DFT results

Compound	System	Functional	Remark	+2/+1 trap level above the valence band edge of amorphous InGa3Zn2O8 [eV]
oxygen vacancy with incorporated hydrogen near the interface between amorphous Al2O3 and the amorphous InGa3Zn2O8 beneath it	at a depth of 0.3 Å in amorphous InGa3Zn2O8 from interface 1	TASK	one site in one model; one charge is only metastable; the glass itself may hold the carrier; the passivant doesn't stay bonded at the defect; its depth differs with its charge; the same calculation in HSE06 missed its lab check	-0.34